Computed values

| Crystal | System | Functional | Remark | Result |
|---|---|---|---|---|
| Al2O3 | recoiling Al atom, corundum structure, bonded to 6 O, 190-atom cell at 0 K, kicked along [0.22 -0.47 0.25 1], 41° from pointing at a bonded neighbour, on a line that passes 0.7 Å from the Al atom 2.6 Å ahead, one trajectory after a recoil of 39.1 eV | PBEsol on r²SCAN geometries | not checked against measurements | potential energy over the perfect crystal's (at the trajectory's highest frame) 24.74 eV |
| bare Nb(110) surface | ordered monolayer of the carboxylic acid C5H10O2 (R-COOH → RCOO* + ½ H2, R = butyl), 3.72 molecules per nm², 2 per cell | rev-vdW-DF2 | this kind of calculation missed its lab check; a carboxylate has bent over, and binds through its carbon too | monolayer thickness (from the uncoated surface's top atom to the molecules', not counting H) 5.4 Å |
| amorphous indium-zinc oxide (1:5 In:Zn) | O atom (bonded to 1 In and 2 Zn; to 2 In and 2 Zn without the defect; 2.03 Å from the defect) at an O vacancy (charge +2; the missing O was bonded to 2 In and 2 Zn; nearest metals In at 2.4 Å, In at 2.5 Å, Zn at 2.6 Å, Zn at 2.6 Å and Zn at 3.4 Å) | r²SCAN | such values missed their lab check; a learned potential made the glass | quadrupole coupling C_Q of ¹⁷O -3.06 MHz; field-gradient asymmetry η 0.41 |
| gas-phase silylation Ni(tmeda)Cl2 + SiH2Cl2 → Ni(SiHCl2)(tmeda)Cl + HCl | tmeda: tetramethylethylenediamine | PW6B95-D3(BJ)//ωB97X-D3(BJ) | not checked against measurements | reaction enthalpy at 298 K 91.7 kJ/mol |